We ran HSE06 on the (001) surface of ε-FeSi (P213) (6.6 Å film) and found that its magnetization M is 0.94 Bohr magnetons per atom. We ran PBEsol on AlIn₂PAs₂ (Imm2, orthorhombic) and found that its calculated VBM–CBM gap is 0.53 eV. When a substitutional Pb impurity at the Cu site (Pb_Cu) in Cu₂O (Pn3̄m, cubic) (1 out of 16) is calculated with PBEsol, the unit-cell edge length a is 4.331 Å, the ⟨dNN⟩ (dopant site, 2-fold coordination) is 2.382 Å and the relative change in volume per atom is 5.051 %. When α-KBH₄(001) (F4̄3m, cubic) (10.0-Å-thick slab) is calculated with HSE06, the E_vac − E_CBM is 0.69 eV.